Calculated properties

r2SCAN meta-GGA run on Ba2Sr3CaO6 (C2/m) (remark: doubtful: the cell and its end members may not have kept one structure) finished: SrCaO2–BaSrO2 mixing energy (P4/mmm endmembers as reference) = 2.098 meV/atom
SevenNet-l3i5+D3(BJ) (machine-learned potential) run on BaSr3Ca2O6 (C2/m) (remark: doubtful: the cell and its end members may not have kept one structure) finished: SrCaO2–BaSrO2 mixing energy (P4/mmm endmembers as reference) = 5.803 meV/atom